Calculations on Mg₄WRh₅ intermetallic (P4/mmm) with DFT (r2SCAN) yield a CIELAB lightness of 79, an a* of 0.00, a CIELAB yellow-blue coordinate b* of 4 and a colour coordinate C* (CIELAB) of 4.

Calculations on IrSrSiN (P4/nmm) with DFT (r2SCAN) yield a CIELAB lightness of 65, an a* of 5, a CIELAB yellow-blue coordinate b* of 3 and a colour coordinate C* (CIELAB) of 6.